First-principles data

[r²SCAN] Nb6VIn [Pm-3, No. 200]: energy of formation = -0.04 eV/atom
[r2SCAN+rVV10 shifted to the HSE06 gap] CsIn4Br5 [I4/mmm, No. 139]: refractive index at long wavelengths = 2.22, electronic permittivity = 4.91, refractive index at 589 nm = 2.47, birefringence at long wavelengths = 0.002, birefringence at 589 nm = 0.061, onset of direct absorption at 1 per μm = 2.25 eV
[r²SCAN] Ta3V2Ga3 [P63/mcm]: electrons per atom (filled shells, Ga 4p) = 2.5, band centre from the Fermi level (filled shells, Ga 4p) = -3.06 eV
[r2SCAN+rVV10] CuTiPS5 [P-1, No. 2]: electron mass within layers = 1.4 m_e, electron density of states mass = 2.4 m_e, effective density of conduction states at 300 K = 9.6e+19 per cm³, distance to the next conduction band = 0.01 eV, hole mass = 2.4 m_e, hole mass within layers = 1.6 m_e
[r²SCAN] Ba2Ni4InSn [P-3m1, No. 164]: volume = 23.3 Å³/atom
[r2SCAN with spin–orbit coupling] RbHg2InTe4 [I222, No. 23]: valence spin splitting = 8 meV, valence spin splitting coefficient α = 0.24 eV Å, conduction spin splitting = 0.00 meV, conduction spin splitting coefficient α = 0.09 eV Å
[r²SCAN] VW4Ir5 [P4/mmm, No. 123]: volume = 14.7 Å³/atom
[r2SCAN+rVV10] Ba4AgZn [P4/mmm, No. 123]: volume = 42.7 Å³/atom
[r²SCAN] LaRhIrGa2 [P4/nmm, No. 129]: field gradient Vzz (La) = 1.08 ×10²¹ V/m², field gradient's asymmetry (La) = 0.00, quadrupole coupling size (La) = 5.38 MHz, highest NQR line (La) = 1.15 MHz, field gradient Vzz (Rh) = 11.5 ×10²¹ V/m², field gradient's asymmetry (Rh) = 0.00
[r²SCAN] Ca2Ag3In2 [C2/m]: interband ε2 (3 eV) = 5.0, interband ε2 (5 eV) = 5.0
[r²SCAN] MgNiRhSn [F-43m]: states at Fermi level with spin-orbit coupling = 0.67 per eV per atom
[r2SCAN+rVV10] V4MoSe10 [R3m]: mean electron mass = 1.30 m_e
[r²SCAN] FeCoIr [I4mm, No. 107]: field gradient Vzz (Fe) = 0.73 ×10²¹ V/m², field gradient's asymmetry (Fe) = 0.00, field gradient Vzz (Co) = 1.62 ×10²¹ V/m², field gradient's asymmetry (Co) = 0.00, quadrupole coupling size (Co) = 16.5 MHz, highest NQR line (Co) = 3.53 MHz
[r2SCAN+rVV10 shifted to the HSE06 gap] KPb2LaBr8 [P2/m]: onset of direct absorption at 1 per μm = 4.23 eV, calculated onset above band gap = 0.34 eV, onset of direct absorption at 10 per μm = 4.41 eV, direct absorption at 589 nm = 0.00 per μm, efficiency of an ideal solar cell 0.5 μm thick by direct absorption = 0.0 %
[r²SCAN] SrCoRuAs2 [I-4m2, No. 119]: mean Bader charge (Sr) = 1.43 e, mean Bader charge (Co) = 0.09 e, mean Bader charge (Ru) = -0.24 e, mean Bader charge (As) = -0.64 e
[r²SCAN] Ba2Ni [P42/mnm, No. 136]: mean Bader basin volume (Ba) = 41.9 Å³, mean Bader basin volume (Ni) = 40.7 Å³